Q: What does GGA-PBEsol give for BeZn3S4 (R3m)?
A: The total-energy difference E − E_P-43m is 17.66 meV per atom.